{"formula": "Hf₃Ti₃CuTe₂", "sg": "P6̄2m", "xc": "r2SCAN+SOC", "remark": "doubtful: it includes the strain energy of another functional's geometry", "Hf₆CuTe₂–Ti₆CuTe₂ mixing energy (P6̄2m endmembers as reference) [meV atom⁻¹]": 52.81}